1T-platinum(IV) selenide, +2.25% shear strain between [1-100] and [0001]
functional: LDA
calculated electronic band gap: 0.00 eV
lab value: PtSe2 (1T, P-3m1): band gap = 0.62 eV (film, bilayer, scanning tunneling spectroscopy)

rhombohedral BaTiO3 in R3m, +1% biaxial strain in the (0001) plane
functional: GW (G0W0 from PBEsol)
calculated electronic band gap: 4.38 eV
lab value: unstrained BaTiO3 (perovskite, P4mm): band gap = 3.3 eV (approximate)